First-principles data

Calculations on Mn₂CaC₂ (Fddd, #70) with r2SCAN yield a volume of 12.1 Å³ per atom.